Calculated properties

r²SCAN gives a (105)-oriented surface of intermetallic LiMg2Ag2 (I4/mmm, tetragonal) a surface energy γ of 0.80 J/m^2.
r2SCAN+rVV10 predicts that silver scandium selenide (AgScSe2) (P212121, orthorhombic) has a volume of 21.9 A^3/atom.
r2SCAN+rVV10 predicts that gadolinium bismuth oxide (Gd3BiO3) (C2/m, monoclinic) has an elastic shear modulus of 45 GPa and a Young modulus of 117 GPa.
r²SCAN gives scandium gallium nitride (ScGa3N4) (Cm, monoclinic) a magnetic moment per atom of 0.00 μB/atom.
r²SCAN predicts that yttrium zirconium osmium nitride (Y7Zr8OsN16) (P-1, triclinic) has a volume of 12.9 A^3/atom.
DD-RSH-CAM with spin-orbit coupling predicts that barium tin oxide (Ba3Sn2O7) (I4/mmm, tetragonal) has a calculated bandgap energy of 4.83 eV.
an optimally tuned hybrid (PBE-based) gives calcium hafnium oxide (Ca2Hf7O16) (R-3, rhombohedral) a tuned fraction of short-range exact exchange of 28.3 % and a quadratic spread of the Wannier function used to tune the functional of 1.07 Å².
r2SCAN+rVV10 gives gudmundite (FeSbS) a crystal density of 7.12 g/cm3, an energy relative to the most stable decomposition products of 66 meV per atom and an E_coh of 3.87 eV atom⁻¹. Experiment gives FeSbS (P21/c) a density of 6.978 g/cm³ (gudmundite, 298 K, X-ray diffraction).